DFT results

1. CuAu-type InGaAs2, Si_Ga–V_As complex, q = 0, mostly random alloy modeled by alternating In/Ga (001) layers: r2SCAN (remark: the vacancy's electrons may be shared out unevenly) 2-atom average of the In net atomic charge (Bader) at 2.7 Å from the defect center 0.54 e, 2-atom average of the As net atomic charge (Bader) at 3.1 Å from the defect center -0.75 e, As Bader charge (one atom, 3.2 Å from the defect center) -0.77 e, Ga Bader charge (one atom, 3.7 Å from the defect center) 0.60 e, 2-atom average of the As net atomic charge (Bader) at 4.0 Å from the defect center -0.67 e, 2-atom average of the Ga net atomic charge (Bader) at 4.3 Å from the defect center 0.67 e
2. In at an Ru site in a-Ru50Zr50, averaged over sites: r2SCAN (remark: a learned potential made the glass) In Bader charge -0.56 e, Bader region volume of the In atom 21.7 Å^3, magnetic moment of In 0 μ_B, nearest-neighbour distance from In 2.74 Å
3. InP, Be_In–O_P complex, charge state +2: r2SCAN 2-atom average of the In net atomic charge (Bader) at 4.5 Å from the defect center 0.83 e, In Bader charge (one atom, 4.6 Å from the defect center) 0.80 e, 2-atom average of the In net atomic charge (Bader) at 4.8 Å from the defect center 0.83 e, 2-atom average of the P net atomic charge (Bader) at 5.8 Å from the defect center -0.81 e, P Bader charge (one atom, 5.9 Å from the defect center) -0.81 e
4. In at an Ni site in a-Ni55W45, averaged over sites: r2SCAN (remark: a learned potential made the glass) In Bader charge 0.21 e, Bader region volume of the In atom 14.7 Å^3, magnetic moment of In 0 μ_B, nearest-neighbour distance from In 2.46 Å
5. clean (110) face of TiO2 in the rutile structure, In atom (in C2H6In; bonded to 2 C, and to 2 O of the surface) of the adsorbed product of the step InMe3 → InMe2* + Me*, adsorbed at an areal density of 0.87/nm²: r2SCAN on r2SCAN+rVV10 geometries (remark: the product may have lower forms) ground-state Bader charge of In 1.42 e, QTAIM charge of In in the presence of the core hole, including the hole's charge 1.83 e, adsorbate's uptake of Bader electrons in response to core ionisation (overstates the charge transfer) 0.23
6. TaN (space group P-6m2, #187), In diffusion by exchange with a vacancy, replacing nitrogen, with a nitrogen-site vacancy as its partner: r2SCAN (remark: a structure wasn't relaxed in its final electronic state) Bader charge on In in the most stable configuration -0.76 e, In magnetic moment in the lowest-energy configuration 0 μ_B, relaxation volume in the lowest-energy state 20.4 Å^3, shortest In-Ta distance in the lowest-energy state 2.41 Å, shortest In-N distance in the lowest-energy state 2.94 Å
7. one In atom on free-standing single-layer 1H-MoS2 with 2 S vacancies at nearest separation across the two faces, at +2% (tensile) biaxial strain, adsorbed state, relaxed: r2SCAN+rVV10 In Bader charge 0.54 e, site-projected moment of In (Hirshfeld scheme) 0.01 μ_B, total magnetic moment 1 μ_B, shortest In–S distance d_min 3.36 Å, shortest In–Mo distance d_min 3.38 Å
8. In interstitial in a-W4N, geometry-optimized from the largest cavities, site average: r2SCAN (remark: a learned potential made the glass) Bader effective charge of In at the easiest hop's saddle, positive for electron loss 0.12 e, Bader volume of In at the saddle point of the lowest-barrier hop 17.0 Å^3, In magmom at the transition state of the easiest hop 0 μ_B, distance between In and the closest neighboring atom at the saddle point of the lowest-barrier jump 2.40 Å
9. fluorinated bixbyite In2O3(111), with 3.4 bridging F per nm², surface In atom (bonded to 5 O, and to O of the adsorbate; 1.5 Å below the adsorbate-free surface's top heavy atom; one of 2 alike) beside reacted HCOOH (split into CHO2 (on In) and H (on O)), coverage 0.56 per nm²: r2SCAN on r2SCAN+rVV10 geometries (remark: other products may be lower) ground-state Bader charge of In 1.96 e, QTAIM charge of In in the presence of the core hole, including the hole's charge 2.39 e, range of initial-state In 3d5/2 core-level shifts among like atoms (max − min) 0.30 eV